* triclinic Bi2S6O21 (space group P-1, #2), Li at an interstitial site (Li_i), in the growth that favours it most: r2SCAN+rVV10 with HSE06 band edges formation energy with Fermi level in mid gap 0.77 eV
* orthorhombic BeMgO2 (space group Pna21, #33), vacancy on the O sublattice (VO), site 4a at 0.11 0.15 0.43, in the growth that favours it most: r2SCAN with HSE06 band edges (remark: further charges may be stable) formation energy with Fermi level at valence band top (charge +2) -6.08 eV, formation energy with Fermi level at valence band top (charge +1) -2.83 eV, formation energy with Fermi level at valence band top (charge 0) 1.30 eV